compound & symmetry & functional & remark & result & measured \\
\hline
CuInSe$_{2}$ (110) grown on CuInS$_{2}$ (110) & - & r²SCAN+rVV10 with HSE06 band edges & - & valence-band offset (film minus the substrate) 0.296 eV; conduction-band offset (film minus the substrate) -0.151 eV & the interface of CuInS2 with CuInSe2 (chalcopyrite): valence band offset = 0.87 eV (in size, XPS) \\
SeO$_{2}$ (100) on a hexagonal GaN (11$\bar{2}$0) substrate & - & r²SCAN+rVV10 & - & work of separation (WoS) 0.667 J/m^2; minimum distance across the interface d$_{min}$ 1.83 angstrom; potential step due to the interface dipole -0.0330 eV & - \\
Sc$_{2}$C (01$\bar{1}$1) deposited on AlP (110) & - & r²SCAN+rVV10 with HSE06 band edges & this method failed a lab check: a barrier's change between two metals on one substrate & n-type Schottky barrier 0.430 eV; p-type Schottky barrier 1.83 eV & - \\
SnS2 on Bi2Te3 & - & r²SCAN+rVV10 & - & binding energy E$_{b}$ 13.2 meV/Å²; vertical distance between the layers 3.42 angstrom; interface dipole barrier 0.128 eV & - \\
Pd3Pt4Al & I4/mmm & r²SCAN & the magnetic order is undecided & maximum local magnetic moment 0.11 μ_B; saturation magnetisation μ_0M_s 0.05 T; magnitude of the spin polarization at the Fermi level 7 %; energy by which FM order is favored over the best competing order 0.0 meV per magnetic atom & - \\
Fm-3m CeO2(110) on I-42d CuInS2(110) & - & r²SCAN+rVV10 & - & work of separation (WoS) 1.32 J/m^2; minimum distance across the interface d$_{min}$ 1.95 angstrom; potential step due to the interface dipole -1.74 eV & - \\
cubic La (100) on a TiN (100) substrate & - & r²SCAN+rVV10 & - & work of separation (WoS) 1.47 J/m^2; minimum distance across the interface d$_{min}$ 2.59 angstrom; Φ(film) − Φ(substrate) -0.0566 eV & - \\
P-1 Nb2Se9(010) on F-43m AlAs(110) & - & r²SCAN+rVV10 & - & work of separation (WoS) 0.632 J/m^2; minimum distance across the interface d$_{min}$ 2.42 angstrom; potential step due to the interface dipole 0.123 eV & - \\